First-principles data

Ta₂NbC₃ (Immm) | r2SCAN | bulk resistivity at room temperature: 22.3 μΩ·cm
BaLaRu₂Ge₂ (P4mm) | r2SCAN | bulk resistivity at room temperature: 83.3 μΩ·cm
LuSc₂S₃ (P-3m1) | PBEsol | bulk resistivity at room temperature: 26.5 μΩ·cm
Rh4TiAl5 (P4/mmm), on the lattice of Rh4CuAl5 | PBEsol | bulk resistivity at room temperature: 14.8 μΩ·cm
Hf₂ZrTaN₄ (P3m1) | PBEsol | bulk resistivity at room temperature: 26.3 μΩ·cm
TiZrC (P3m1) | PBEsol | bulk resistivity at room temperature: 26.4 μΩ·cm
Rh (P63/mmc) | r2SCAN | bulk resistivity at room temperature: 8.0 μΩ·cm; vs measured: Rh (Fm-3m): resistivity = 4.3 μΩ cm (polycrystal, 273.2 K)
MgCuAl (P-62m) | PBEsol | bulk resistivity at room temperature: 9.0 μΩ·cm
NiCu₂Al (P4/mmm) | r2SCAN | bulk resistivity at room temperature: 6.9 μΩ·cm
ZrRuCu2 (P4/mmm) | r2SCAN | bulk resistivity at room temperature: 14.1 μΩ·cm
Mo₅As₂P₃ (P-6m2), in the Ta₅As₂P₃ lattice | PBEsol | bulk resistivity at room temperature: 18.6 μΩ·cm
Pd (Fm-3m), +0.8% biaxial strain in the (110) plane | PBEsol | bulk resistivity at room temperature: 8.2 μΩ·cm; vs measured: unstrained Pd (Fm-3m): resistivity = 11 μΩ cm (bulk value)
Ca₂AgZn₂ (Immm) | r2SCAN | bulk resistivity at room temperature: 15.4 μΩ·cm
YCo₂Si₂ (I4/mmm) | PBEsol | bulk resistivity at room temperature: 13.8 μΩ·cm
AgCu₅ (P4/mmm) | PBEsol | bulk resistivity at room temperature: 2.2 μΩ·cm
Ta₃W₅ (I-4m2) | r2SCAN | bulk resistivity at room temperature: 4.7 μΩ·cm
SrRhGe₃ (I4mm) | r2SCAN | bulk resistivity at room temperature: 27.8 μΩ·cm
Mg₂Pt₄Zn₂B (I4/mmm) | PBEsol | bulk resistivity at room temperature: 16.3 μΩ·cm
PtAg5 (P-62m) | PBEsol | bulk resistivity at room temperature: 2.7 μΩ·cm
Ca2YMg3 (P4/mmm) | r2SCAN | bulk resistivity at room temperature: 20.9 μΩ·cm
YPt₂Zn (I4/mmm) | PBEsol | bulk resistivity at room temperature: 13.1 μΩ·cm
V₄N₂PAs (P-6m2) | r2SCAN | bulk resistivity at room temperature: 57.8 μΩ·cm
Ti₄CuAg (P4/mmm) | r2SCAN | bulk resistivity at room temperature: 41.0 μΩ·cm
RuCoAl₂ (Fm-3m) | r2SCAN | bulk resistivity at room temperature: 3.4 μΩ·cm
TiNbCu2 (P4/mmm) | r2SCAN (remark: doubtful) | bulk resistivity at room temperature: 24.1 μΩ·cm
Y₄CS₃ (I4/mmm) | PBEsol | bulk resistivity at room temperature: 23.6 μΩ·cm
Ti₂Zn₂NiCuAl₂ (P-4m2) | PBEsol | bulk resistivity at room temperature: 47.7 μΩ·cm
TaNbMo₄ (P-3m1) | PBEsol | bulk resistivity at room temperature: 4.5 μΩ·cm
Y₄Sn₂N (I4/mmm), in the Y₄Ge₂N lattice | PBEsol | bulk resistivity at room temperature: 77.1 μΩ·cm
CoIn4 (Pm-3m) | PBEsol | bulk resistivity at room temperature: 31.9 μΩ·cm
Ca2SiAl (Cmcm), on the lattice of Ca2GaAl | PBEsol | bulk resistivity at room temperature: 41.9 μΩ·cm
Ag₂Al (P-62m) | PBEsol | bulk resistivity at room temperature: 6.5 μΩ·cm; vs measured: Ag2Al (P63/mmc): resistivity = 29.7 μΩ cm (298 K)